Calculated properties

r2SCAN+rVV10 run on SiF2 adsorbed on α-cristobalite SiO2(101) with 4.9 single silanols per nm², coverage 0.61 per nm², intact (remark: at best metastable, as a reacted form is lower in r2SCAN+rVV10) finished: deformation energy of the surface = 0.21 eV, deformation energy of the adsorbate = 0.07 eV, interaction energy of the deformed adsorbate and surface = -1.08 eV, nonlocal dispersion term of the adsorption energy = -0.14 eV, zero-point energy change on adsorption = 0.04 eV, highest harmonic wavenumber of the adsorbate = 762 cm-1